DFT results

Within HSE06, Cu2NiO3 in Pmmn is found to have a computed direct band gap of 3.42 eV.
Within HSE06, trigonal Ag1 In1 P2 Se6 in P-31c is found to have a computed direct band gap of 1.58 eV and a computed band gap including spin-orbit coupling of 1.43 eV.
Within HSE06, monoclinic H1 Li1 O6 P2 in C2/c is found to have a computed direct band gap of 7.81 eV and a computed band gap including spin-orbit coupling of 7.76 eV.
Ba3Al2Bi4 in C2/c was studied in r²SCAN+rVV10, where its computed direct band gap equals 0.70 eV and its computed band gap including spin-orbit coupling equals 0.22 eV.
monoclinic Ag2 Na2 Te4 U1 in C2/m was studied in HSE06, where its computed direct band gap equals 1.27 eV.
Within HSE06, monoclinic N3 Ni1 Sr1 in C2/m is found to have a computed direct band gap of 1.82 eV and a computed band gap including spin-orbit coupling of 1.59 eV.
Within HSE06, AgPbSeF in P4/nmm is found to have a computed direct band gap of 2.38 eV, a computed band gap including spin-orbit coupling of 1.79 eV and a computed minimum vertical band gap in the presence of SOC of 2.16 eV.
monoclinic Cl6 Cs2 Mn1 Tl2 in C2/m was studied in HSE06, where its computed direct band gap equals 4.16 eV and its computed band gap including spin-orbit coupling equals 3.94 eV.
Within GW (G₀W₀@r²SCAN), monoclinic ordered AgTe0.5S1.5 in Cc is found to have a computed direct band gap of 2.21 eV, a QP weight at the VBM of 0.75, a QP weight at the CBM of 0.78, a computed band gap including spin-orbit coupling of 2.17 eV and a computed minimum vertical band gap in the presence of SOC of 2.17 eV.
Within HSE06, AcCoSeO6 in P312 is found to have a computed direct band gap of 4.31 eV and a computed band gap including spin-orbit coupling of 4.15 eV.
Within r²SCAN+U, triclinic Ni1 O12 Pu3 Tl2 in P-1 is found to have a computed direct band gap of 1.17 eV and a computed band gap including spin-orbit coupling of 0.91 eV.
orthorhombic C2 Ca6 Co1 N7 in P2_12_12 was studied in HSE06, where its computed direct band gap equals 2.35 eV.